Computed values

The band of the Hf-Cl stretch of Cl bonded to Hf (one mode per cell) at the reacting site before the step (O)2HfCl2* + H2O → (O)2HfCl(OH)* + HCl (earlier: HfCl4 binds at O-H and loses Cl as HCl, then the grafted group loses Cl as HCl to another O-H) on amorphous SiO2 surface model (OH coverage = 4.1 nm⁻²) (1.5 nm² supercell) was studied in rev-vdW-DF2 (remark: such values missed their lab check in r2SCAN+rVV10; one small patch, and a learned potential made the glass; less sure, as it couples to atoms that were held), where its harmonic vibrational frequency equals 387 cm⁻¹.